Simulation summary

[r2SCAN] CaMo2O8Sr (I-4m2, tetragonal): slope of E_g versus pressure = -0.4 meV/GPa, calculated band gap volume deformation potential = 0.03 eV, calculated logarithmic volume derivative of the minimum direct bandgap = 0.03 eV, bulk modulus (K) = 71.9 GPa